formula, case, theory, remark, C_Q (e²qQ/h) of ¹⁷O [MHz], asymmetry parameter of the nuclear quadrupole interaction
amorphous InGaZnO4 of low density (4.75 g/cm³), "O atom (bonded to 3 In; 3.63 Å from the defect) at an O vacancy (charge 0; the missing O was bonded to 3 In and 1 Ga; nearest metals In at 1.6 Å, In at 2.2 Å, In at 2.5 Å, Ga at 2.6 Å and Zn at 3.4 Å)", DFT-r2SCAN, such values missed their lab check; a learned potential made the glass, 4.23, 0.51